Calculated properties

We ran PBEsol ΔSCF on r²SCAN+rVV10 geometries on a surface W atom (bonded to 10 W, and to Cl of the adsorbate; level with the adsorbate-free surface's top heavy atom; one of 6 alike) beside reacted Cl2 (split into 2 × Cl (on W)) on bare W(110) surface (surface coverage 0.88 nm⁻²) (remark: its lab check passed, but had no case like this; other products may be lower) and found that its E<sub>B</sub>(W 4f7/2) (E<sub>F</sub> = 0, calibrated to one experimental line) is 31.27 eV and its W 4f7/2 binding energy shift relative to the substrate peak is -0.12 eV.

We ran PBEsol ΔSCF on r²SCAN geometries on a W atom (bonded to 2 O at 2.21 to 2.23 Å, 7 W at 2.74 to 3.35 Å and 1 Hf at 3.61 Å; in the electrode's outer plane) in a stack of monoclinic HfO2(010) between W(110) electrodes (remark: atoms' shifts narrowly missed their lab check; one small model of the interface) and found that its E<sub>B</sub>(W 4f7/2) relative to E<sub>F</sub>, calibrated to one measured peak is 31.55 eV, its W 4f core-level shift relative to the mean binding energy inside the electrode is 0.46 eV, its initial-state W 4f CLS (vs. electrode interior average) is 0.66 eV and its total minus initial-state W 4f core-level shift, both referenced to the mean line inside the electrode is -0.20 eV.

When the mean line of the regular W atoms inside the electrode in a stack of amorphous Al<sub>2</sub>O<sub>3</sub> capacitor with W(110) electrodes and 6.2 excess O atoms per nm² is calculated with LAK ΔSCF on r²SCAN geometries (remark: one small model of the interface; the stack has a lower, rebuilt form), the E<sub>B</sub>(W 4f7/2) relative to E<sub>F</sub>, calibrated to one measured peak is 31.19 eV.

When a W atom (bonded to 1 O at 1.91 Å and 10 W at 2.70 to 3.30 Å; in the electrode's outer plane) in a stack of amorphous SiO2 between W(110) electrodes with 1.8 more O per nm² is calculated with PBEsol ΔSCF on r²SCAN geometries (remark: atoms' shifts narrowly missed their lab check; one small model of the interface; the stack has a lower, rebuilt form), the E<sub>B</sub>(W 4f7/2) relative to E<sub>F</sub>, calibrated to one measured peak is 31.55 eV, the W 4f core-level shift relative to the mean binding energy inside the electrode is 0.40 eV, the initial-state W 4f CLS (vs. electrode interior average) is 0.48 eV and the total minus initial-state W 4f core-level shift, both referenced to the mean line inside the electrode is -0.08 eV.

When a W atom (bonded to O and 4 Cl, and to 2 Ru of the surface) of intact adsorbed WOCl4 on clean RuAl(110) (surface coverage 1.00 nm⁻²) is calculated with RPBE ΔSCF on r²SCAN+rVV10 geometries (remark: its lab check passed, but had no case like this; its calibration, in a metal, may not carry over; at best metastable, as a reacted form is lower; less sure for a transition metal in a compound), the E<sub>B</sub>(W 4f7/2) (E<sub>F</sub> = 0, calibrated to one experimental line) is 32.80 eV.

When a W atom (in F4HW; bonded to H and 4 F, and to 2 O of the surface) of the adsorbed product of the step O-WF5* + Si2H6 → O-WHF4* + SiH2(SiH3)F (earlier: WF6 binds at O-H and loses F as HF) on α-cristobalite SiO2(101) with 4.9 single silanols per nm² (coverage 0.61 per nm²) is calculated with HSE06 ΔSCF on r²SCAN+rVV10 geometries (remark: its lab check passed, but had no case like this; its calibration, in a metal, may not carry over; the product may have lower forms; less sure, as electrons probably drifted into a level that the hole pulls down; functionals disagree widely; less sure for a transition metal in a compound), the W 4f7/2 XPS binding energy referred to the vacuum level of the surface before adsorption and calibrated to a single measured peak is 43.42 eV.

When the mean line of the regular W atoms inside the electrode in a stack of W(001)/orthorhombic Hf<sub>0.5</sub>Zr<sub>0.5</sub>O<sub>2</sub>/W(001) stack with 6.0 extra O atoms per nm² is calculated with LAK ΔSCF on r²SCAN geometries (remark: one small model of the interface; the stack has a lower, rebuilt form), the E<sub>B</sub>(W 4f7/2) relative to E<sub>F</sub>, calibrated to one measured peak is 31.03 eV.

When a W atom (bonded to 6 F, and to Si of the surface) of intact adsorbed WF6 on bare NiSi(010), in the setting Pnma, whose b is the shortest axis (coverage 0.89 per nm²) is calculated with r²SCAN ΔSCF on r²SCAN+rVV10 geometries (remark: its lab check passed, but had no case like this; the thin slab distorts; the surface is metastable, as it has a lower form; partly dissociated, with a bond stretched by over 18%; its calibration, in a metal, may not carry over; at best metastable, as a reacted form is lower; less sure for a transition metal in a compound), the E<sub>B</sub>(W 4f7/2) (E<sub>F</sub> = 0, calibrated to one experimental line) is 33.98 eV.